Computed values

GaScY$_{6}$N$_{8}$ (C2/m, No. 12) by PBEsol => computed band gap 0.3 eV
InAl$_{2}$AsBi$_{2}$ (Cm, No. 8) by PBE => average volume per atom 32 Å^3/atom
Pd$_{2}$GeSi (Pmc2$_{1}$, No. 26), +2.25% shear strain between [001] and [010] by PBEsol => density of states within about 0.2 eV of the Fermi energy 0.256 states/eV per atom
NiMnAs$_{2}$ (P-3m1, No. 164) by PBE (remark: not the ground state) => net magnetization 0.6 μB/atom
LaAgOS (P3m1) by PBE => computed smallest direct gap 0.168 eV
GaCuBS$_{4}$ (I-4, No. 82) by PBE => formation energy -0.4 eV/atom
InBi$_{3}$N$_{4}$ (I4/mmm, No. 139), on the lattice of Y3InN4 by PBEsol => density of states within about 0.2 eV of the Fermi energy 0.098 states/eV per atom
MoCrN$_{2}$ (P-3m1, No. 164) by LDA => density of states within about 0.2 eV of the Fermi energy 0.655 states/eV per atom, avg. Fermi velocity v$_{F}$ 4.517 10⁵ m/s
Th$_{2}$N$_{2}$Se (I4/mmm, No. 139), on the lattice of Th2N2Te by PBEsol (remark: without LO-TO splitting) => highest phonon wavenumber at q = 0 (without LO–TO splitting) 535 1/cm
GaAlAs$_{2}$ (P-4m2, No. 115), +1.6% biaxial strain in the (001) plane by PBEsol => average volume per atom 23 Å^3/atom
CoPdSi$_{4}$ (R-3m, No. 166), at 10 GPa by r2SCAN => average volume per atom 13 Å^3/atom
MoMgPb$_{2}$O$_{6}$ (I4/m, No. 87), -1% biaxial strain in the (001) plane by PBE => average volume per atom 13 Å^3/atom
L11 CuNi by PBE => avg. Fermi velocity v$_{F}$ 3.414 10⁵ m/s
Ni4GeSi3 (Pm) by SevenNet-0 (machine-learned potential) => shear modulus (VRH average) 35.47 GPa, isotropic Young's modulus in the Voigt–Reuss–Hill (VRH) scheme 98.95 GPa
MoWSe$_{4}$ (Pmmn, No. 59), +1% uniaxial strain along [010], other dimensions held by PBE+D3(BJ) => energy difference ΔE with respect to the unstrained lattice 0.383 meV/atom, tension-positive uniaxial stress 0.603 GPa
SnPbO$_{2}$Se (P4/mmm, No. 123) by SevenNet-l3i5 (machine-learned potential) => shear modulus (VRH average) 39.49 GPa, isotropic Young's modulus in the Voigt–Reuss–Hill (VRH) scheme 101.9 GPa, stiffness matrix element C11 185.8 GPa, stiffness matrix element C12 80.53 GPa, stiffness matrix element C13 32.33 GPa, stiffness matrix element C33 109.3 GPa